Formula & Space group & Functional & CBM effective mass [m0] & observed \\
\hline
rock-salt CaO & Fm-3m & DFT (PBE) & 0.58 & CaO (phase not stated): electron mass 0.68 m_e (700 to 800 K, polaron, Hall mobility) \\